Calculated properties

Q: What does PBEsol give for V2Ti2ZrN5 in I4/mmm, #139?
A: The electronic density of states near the Fermi level (within about 0.2 eV) is 0.560 states/eV per atom, the VRH shear modulus G is 173.2 GPa, the polycrystalline Young's modulus (Hill) is 434.4 GPa, the elastic tensor component C11 is 530.8 GPa, the elastic tensor component C12 is 243.1 GPa and the elastic tensor component C13 is 127.9 GPa.

Q: What does HSEsol give for a (11-20)-oriented CuK4RbSb2 surface in R-3m, #166 (t_film = 11.8 Å)?
A: The calculated direct band gap is 0.825 eV.

Task: estimate the PET-OMAD-S (machine-learned potential) result for ScCaB4 in P6/mmm, #191.
Answer: VRH shear modulus G 125.4 GPa, polycrystalline Young's modulus (Hill) 292.0 GPa, elastic tensor component C11 358.9 GPa, elastic tensor component C12 52.50 GPa, elastic tensor component C13 54.88 GPa and elastic tensor component C33 272.3 GPa

Task: estimate the PBEsol result for a Ta substitutional on Ru in Al2Ru in I4/mmm, #139 (1 out of 9) (remark: doubtful).
Answer: substitution energy E_sub 2.91 eV